Computed values

AuCsSe2Zn (Cmme), +3.38% shear deformation between [001] and [100]
functional: DFT (r2SCAN)
static ε_r: 9.6

CdPbSe2 (Pmc21)
functional: hybrid DFT (HSE06)
theoretical band gap E_g: 2.04 eV